At the LAK on r2SCAN geometries level, a Zn atom (bonded to 5 O; 3.69 Å from the defect) at an O vacancy holding one H (charge -1; as H on metal; the missing O was bonded to 1 In and 3 Zn; nearest metals Zn at 1.8 Å, Zn at 2.1 Å, In at 2.2 Å, Zn at 2.4 Å and Zn at 3.3 Å) in a-In-Zn-O (cation ratio In:Zn = 1:1) (remark: such values missed their lab check; a learned potential made the glass; it may ionize in a larger cell; metals trap two of the electrons, and in HSE06 such forms are almost never as stable as charge +1) shows a C_Q(⁶⁷Zn) of -16.9 MHz.

According to HSE06 on r2SCAN geometries, a Zn atom (bonded to 5 O; 3.42 Å from the defect) at an O vacancy (charge 0; the missing O was bonded to 2 In and 2 Zn; nearest metals Zn at 2.1 Å, In at 2.3 Å, Zn at 2.3 Å, In at 2.5 Å and Zn at 2.9 Å) in amorphous indium gallium zinc oxide with an atomic ratio of In:Ga:Zn = 5:1:6 (remark: such values missed their lab check; a learned potential made the glass; it may ionize in a larger cell) has a C_Q(⁶⁷Zn) of -18.5 MHz.

At the HSE06 on r2SCAN geometries level, a Zn atom (bonded to 4 O at 1.96 to 2.00 Å) (the 2nd highest in coupling of 3 such) in a-In-Zn-O (cation ratio In:Zn = 1:2) (defect-free, quenched sample 1) (remark: such values missed their lab check; a learned potential made the glass) shows a C_Q(⁶⁷Zn) of 16.4 MHz.

At the HSE06 on r2SCAN geometries level, a Zn atom (bonded to 3 O and 1 H; to 4 O without the defect; 1.73 Å from the defect) at interstitial H (charge -1; as H on metal; nearest metals Zn at 1.7 Å, Zn at 1.7 Å, Ga at 2.2 Å, In at 2.8 Å and In at 3.0 Å) in amorphous InGaZnO4 (a-InGaZnO4) (remark: such values missed their lab check; a learned potential made the glass; usually not the lowest form at this charge) shows a C_Q(⁶⁷Zn) of 16.7 MHz.

According to HSE06 on r2SCAN geometries, a Zn atom (bonded to 4 O; 3.70 Å from the defect) at an O vacancy (charge +2; the missing O was bonded to 1 In, 1 Ga and 2 Zn; nearest metals Ga at 1.9 Å, In at 2.4 Å, Zn at 2.4 Å, Zn at 2.9 Å and Zn at 3.0 Å) in amorphous indium gallium zinc oxide with an atomic ratio of In:Ga:Zn = 3:1:2 (remark: such values missed their lab check; a learned potential made the glass; includes a lasting rearrangement of the glass) has a C_Q(⁶⁷Zn) of 17.2 MHz.

According to HSE06 on r2SCAN geometries, a Zn atom (neighbours O at 1.93, 1.94, 1.95 and 2.09 Å; nearest metal Zn at 2.68 Å; 3.91 Å from the defect) at interstitial H (charge +1; as a hydroxyl; nearest metals Zn at 2.4 Å, Zn at 2.5 Å, Zn at 2.6 Å, Zn at 2.6 Å and Zn at 2.7 Å) in a-In-Zn-O (cation ratio In:Zn = 1:5) (remark: such values missed their lab check; a learned potential made the glass; includes a lasting rearrangement of the glass) has a C_Q(⁶⁷Zn) of 17.2 MHz and an electric-field-gradient (EFG) asymmetry η of 0.44.

According to HSE06 on r2SCAN geometries, a Zn atom (bonded to 4 O at 1.88 to 2.00 Å) in amorphous indium gallium zinc oxide with an atomic ratio of In:Ga:Zn = 1:1:2 (defect-free, quenched sample 3) (remark: such values missed their lab check; a learned potential made the glass) has a C_Q(⁶⁷Zn) of -21.5 MHz.

According to HSE06 on r2SCAN geometries, a Zn atom (bonded to 5 O; to 4 O without the defect; 2.67 Å from the defect) at interstitial H (charge -1; as H on metal; nearest metals Zn at 1.7 Å, In at 1.9 Å, In at 2.6 Å, Zn at 2.7 Å and In at 3.0 Å) in amorphous indium gallium zinc oxide with an atomic ratio of In:Ga:Zn = 2:1:1 (remark: such values missed their lab check; a learned potential made the glass; usually not the lowest form at this charge) has a C_Q(⁶⁷Zn) of -23.6 MHz.

At the HSE06 on r2SCAN geometries level, a Zn atom (bonded to 4 O; 3.87 Å from the defect) at an O vacancy holding one H (charge +1; as H on metal; the missing O was bonded to 1 Ga and 2 Zn; nearest metals Ga at 1.7 Å, Zn at 1.9 Å, Zn at 2.9 Å, Ga at 3.4 Å and Zn at 3.4 Å) in amorphous indium gallium zinc oxide with an atomic ratio of In:Ga:Zn = 1:1:4 (remark: such values missed their lab check; a learned potential made the glass) shows a C_Q(⁶⁷Zn) of -20.8 MHz.

According to LAK on r2SCAN geometries, a Zn atom (bonded to 4 O; 3.35 Å from the defect) at interstitial H (charge +1; as a hydroxyl; nearest metals Ga at 2.2 Å, Ga at 2.5 Å, Ga at 2.7 Å, In at 2.8 Å and Ga at 3.3 Å) in amorphous In-Ga-Zn oxide (In:Ga:Zn = 2:2:1) (remark: such values missed their lab check; a learned potential made the glass) has a C_Q(⁶⁷Zn) of -24.9 MHz.

According to HSE06 on r2SCAN geometries, a Zn atom (bonded to 4 O at 1.85 to 2.27 Å) in a-Ga-Zn-O (cation ratio Ga:Zn = 1:2) (defect-free, quenched sample 1) (remark: such values missed their lab check; a learned potential made the glass) has a C_Q(⁶⁷Zn) of -36.8 MHz.

At the HSE06 on r2SCAN geometries level, a Zn atom (bonded to 4 O; 2.39 Å from the defect) at an O vacancy holding one H (charge +1; as H on metal; the missing O was bonded to 3 Ga; nearest metals Ga at 1.9 Å, Ga at 2.3 Å, Ga at 2.3 Å, Zn at 2.5 Å and Ga at 3.4 Å) in amorphous In-Ga-Zn oxide (In:Ga:Zn = 1:2:1) (remark: such values missed their lab check; a learned potential made the glass) shows a C_Q(⁶⁷Zn) of 37.8 MHz.

At the r²SCAN level, a Zn atom (bonded to 3 O; to 4 O without the defect; 2.56 Å from the defect) at an O vacancy holding two H (charge +2; as one H on metal and a hydroxyl; the missing O was bonded to 3 In and 1 Zn; nearest metals In at 2.0 Å, Zn at 2.1 Å, In at 2.3 Å, In at 2.7 Å and Ga at 3.1 Å) in amorphous In-Ga-Zn oxide (In:Ga:Zn = 4:2:3) (remark: such values missed their lab check; a learned potential made the glass) shows a C_Q(⁶⁷Zn) of 51.0 MHz and an electric-field-gradient (EFG) asymmetry η of 0.69.

At the r²SCAN level, a Zn atom (bonded to 4 O; to 5 O without the defect; 2.35 Å from the defect) at an O vacancy holding one H (charge +1; as H on metal; the missing O was bonded to 3 Ga and 1 Zn; nearest metals Ga at 1.8 Å, Ga at 2.2 Å, Ga at 2.3 Å, Zn at 2.3 Å and Ga at 2.9 Å) in amorphous In-Ga-Zn oxide (In:Ga:Zn = 1:3:2) (remark: such values missed their lab check; a learned potential made the glass) shows a C_Q(⁶⁷Zn) of 20.3 MHz and an electric-field-gradient (EFG) asymmetry η of 0.71.

According to LAK on r2SCAN geometries, a Zn atom (bonded to 3 O; to 4 O without the defect; 2.58 Å from the defect) at an O vacancy (charge 0; the missing O was bonded to 2 In and 2 Zn; nearest metals In at 2.0 Å, In at 2.2 Å, Zn at 2.6 Å, Zn at 3.1 Å and In at 3.7 Å) in amorphous In-Ga-Zn oxide (In:Ga:Zn = 2:1:2) (remark: such values missed their lab check; a learned potential made the glass; it may ionize in a larger cell; the sign means little, as η is near 1) has a C_Q(⁶⁷Zn) of 44.6 MHz.

According to r²SCAN, a Zn atom (bonded to 3 O; to 4 O without the defect; 1.76 Å from the defect) at an O vacancy (charge 0; the missing O was bonded to 1 In and 3 Zn; nearest metals Zn at 1.7 Å, Zn at 1.8 Å, In at 2.0 Å, Zn at 2.4 Å and In at 3.3 Å) in a-In-Zn-O (cation ratio In:Zn = 1:3) (remark: such values missed their lab check; a learned potential made the glass) has a C_Q(⁶⁷Zn) of 12.2 MHz and an electric-field-gradient (EFG) asymmetry η of 0.26.

According to r²SCAN, a Zn atom (bonded to 3 O; to 4 O without the defect; 1.99 Å from the defect) at an O vacancy holding one H (charge -1; as H on metal; the missing O was bonded to 2 In and 1 Zn; nearest metals Ga at 1.1 Å, Zn at 1.8 Å, Zn at 2.0 Å, In at 3.3 Å and Zn at 3.4 Å) in amorphous In-Ga-Zn oxide (In:Ga:Zn = 3:1:1) (remark: such values missed their lab check; a learned potential made the glass; it may ionize in a larger cell; metals trap two of the electrons, and in HSE06 such forms are almost never as stable as charge +1) has a C_Q(⁶⁷Zn) of 36.2 MHz and an electric-field-gradient (EFG) asymmetry η of 0.77.

At the HSE06 on r2SCAN geometries level, a Zn atom (bonded to 4 O; 3.87 Å from the defect) at interstitial H (charge -1; as a hydroxyl; nearest metals Zn at 2.4 Å, Zn at 2.4 Å, Zn at 2.4 Å, Ga at 2.9 Å and Zn at 2.9 Å) in a-Ga-Zn-O (cation ratio Ga:Zn = 1:5) (remark: such values missed their lab check; a learned potential made the glass; metals trap two of the electrons, and in HSE06 such forms are almost never as stable as charge +1) shows a C_Q(⁶⁷Zn) of 39.9 MHz.